First-principles data

Within r²SCAN, Y4Ir2In5 in P2/m is found to have an Im ε_inter at ħω = 0.5 eV of 94, an Im ε_inter at ħω = 0.75 eV of 57, an Im ε_inter at ħω = 1 eV of 40, an Im ε_inter at ħω = 1.25 eV of 29, an Im ε_inter at ħω = 1.5 eV of 22 and an Im ε_inter at ħω = 2 eV of 15.
ZrIrIn₅ in P4/mmm was studied in r²SCAN, where its Im ε_inter at ħω = 3 eV equals 17 and its Im ε_inter at ħω = 5 eV equals 9.8.
SrMg₃Cu₂ in P6/mmm was studied in r²SCAN, where its Im ε_inter at ħω = 0.5 eV equals 114, its Im ε_inter at ħω = 0.75 eV equals 54, its Im ε_inter at ħω = 1 eV equals 32, its Im ε_inter at ħω = 1.25 eV equals 19, its Im ε_inter at ħω = 1.5 eV equals 13 and its Im ε_inter at ħω = 2 eV equals 9.2.
Within r²SCAN, Y2Ru5InSi2 in P4/mbm is found to have an Im ε_inter at ħω = 3 eV of 16 and an Im ε_inter at ħω = 5 eV of 9.9.
Within r²SCAN, SrPdAs₂ in Cmcm is found to have an Im ε_inter at ħω = 0.5 eV of 65, an Im ε_inter at ħω = 0.75 eV of 38, an Im ε_inter at ħω = 1 eV of 26, an Im ε_inter at ħω = 1.25 eV of 16, an Im ε_inter at ħω = 1.5 eV of 11 and an Im ε_inter at ħω = 2 eV of 8.8.
Within r²SCAN, ScAgAl2 in Pnma is found to have an Im ε_inter at ħω = 0.5 eV of 50, an Im ε_inter at ħω = 0.75 eV of 36, an Im ε_inter at ħω = 1 eV of 41, an Im ε_inter at ħω = 1.25 eV of 40, an Im ε_inter at ħω = 1.5 eV of 37 and an Im ε_inter at ħω = 2 eV of 30.
Rh₆IrPt₅ in Immm was studied in r²SCAN, where its Im ε_inter at ħω = 3 eV equals 14 and its Im ε_inter at ħω = 5 eV equals 4.1.
Sr₅Ga₂Sn₅ in C2/m was studied in r²SCAN, where its Im ε_inter at ħω = 3 eV equals 9.0 and its Im ε_inter at ħω = 5 eV equals 5.8.
Within r²SCAN, SrRu₂IrGa₄ in R3̄m is found to have an Im ε_inter at ħω = 0.5 eV of 31, an Im ε_inter at ħω = 0.75 eV of 34, an Im ε_inter at ħω = 1 eV of 22, an Im ε_inter at ħω = 1.25 eV of 22, an Im ε_inter at ħω = 1.5 eV of 23 and an Im ε_inter at ħω = 2 eV of 13.
Lu4B3C4 in P-1 was studied in r²SCAN, where its Im ε_inter at ħω = 0.5 eV equals 18, its Im ε_inter at ħω = 0.75 eV equals 12, its Im ε_inter at ħω = 1 eV equals 8.2, its Im ε_inter at ħω = 1.25 eV equals 7.8, its Im ε_inter at ħω = 1.5 eV equals 8.1 and its Im ε_inter at ħω = 2 eV equals 8.1.
Mg₂Pd₂Al in C2/c was studied in r²SCAN, where its Im ε_inter at ħω = 3 eV equals 8.3 and its Im ε_inter at ħω = 5 eV equals 4.3.
Within r²SCAN, Mg₃Ni₂Ge in Fd3̄m is found to have an Im ε_inter at ħω = 3 eV of 14 and an Im ε_inter at ħω = 5 eV of 5.7.
Pd₃In₂Bi₂ in R3̄m was studied in r2SCAN+rVV10, where its Im ε_inter at ħω = 0.5 eV equals 62, its Im ε_inter at ħω = 0.75 eV equals 48, its Im ε_inter at ħω = 1 eV equals 40, its Im ε_inter at ħω = 1.25 eV equals 33, its Im ε_inter at ħω = 1.5 eV equals 18 and its Im ε_inter at ħω = 2 eV equals 16.
Within r2SCAN+rVV10, ScSbTe in I4/mmm is found to have an Im ε_inter at ħω = 3 eV of 18 and an Im ε_inter at ħω = 5 eV of 7.4.
Nb9Mo7 in Pm-3m was studied in r²SCAN, where its Im ε_inter at ħω = 3 eV equals 20 and its Im ε_inter at ħω = 5 eV equals 21.
WNiPt₂ in Pmmm was studied in r²SCAN, where its Im ε_inter at ħω = 0.5 eV equals 37, its Im ε_inter at ħω = 0.75 eV equals 42, its Im ε_inter at ħω = 1 eV equals 41, its Im ε_inter at ħω = 1.25 eV equals 35, its Im ε_inter at ħω = 1.5 eV equals 38 and its Im ε_inter at ħω = 2 eV equals 35.
Nb5Au2 in I4/mmm was studied in r²SCAN, where its Im ε_inter at ħω = 0.5 eV equals 87, its Im ε_inter at ħω = 0.75 eV equals 37, its Im ε_inter at ħω = 1 eV equals 32, its Im ε_inter at ħω = 1.25 eV equals 34, its Im ε_inter at ħω = 1.5 eV equals 29 and its Im ε_inter at ħω = 2 eV equals 25.
Within r2SCAN+rVV10, Ag₂SnSbS₄ in Pmn2₁ is found to have an Im ε_inter at ħω = 3 eV of 11 and an Im ε_inter at ħω = 5 eV of 10.
V₆WRh in Cmmm was studied in r²SCAN, where its Im ε_inter at ħω = 0.5 eV equals 94, its Im ε_inter at ħω = 0.75 eV equals 71, its Im ε_inter at ħω = 1 eV equals 59, its Im ε_inter at ħω = 1.25 eV equals 49, its Im ε_inter at ħω = 1.5 eV equals 40 and its Im ε_inter at ħω = 2 eV equals 28.
Within r²SCAN, Ni₅SiP in P4/mmm is found to have an Im ε_inter at ħω = 3 eV of 8.2 and an Im ε_inter at ħω = 5 eV of 7.4.
Within r²SCAN, LaMg3Pt in P21/m is found to have an Im ε_inter at ħω = 0.5 eV of 80, an Im ε_inter at ħω = 0.75 eV of 59, an Im ε_inter at ħω = 1 eV of 48, an Im ε_inter at ħω = 1.25 eV of 33, an Im ε_inter at ħω = 1.5 eV of 26 and an Im ε_inter at ħω = 2 eV of 16.
Within r²SCAN, Rh₄Zn₃Ga in I4/mmm is found to have an Im ε_inter at ħω = 0.5 eV of 20, an Im ε_inter at ħω = 0.75 eV of 13, an Im ε_inter at ħω = 1 eV of 12, an Im ε_inter at ħω = 1.25 eV of 11, an Im ε_inter at ħω = 1.5 eV of 10 and an Im ε_inter at ħω = 2 eV of 13.
Within r²SCAN, SrY₂Ag₂ in P4/mbm is found to have an Im ε_inter at ħω = 0.5 eV of 88, an Im ε_inter at ħω = 0.75 eV of 49, an Im ε_inter at ħω = 1 eV of 39, an Im ε_inter at ħω = 1.25 eV of 22, an Im ε_inter at ħω = 1.5 eV of 16 and an Im ε_inter at ħω = 2 eV of 9.1.
Pd₂ZrTe₄ in Cmcm was studied in r²SCAN, where its Im ε_inter at ħω = 0.5 eV equals 41, its Im ε_inter at ħω = 0.75 eV equals 51, its Im ε_inter at ħω = 1 eV equals 53, its Im ε_inter at ħω = 1.25 eV equals 45, its Im ε_inter at ħω = 1.5 eV equals 31 and its Im ε_inter at ħω = 2 eV equals 20.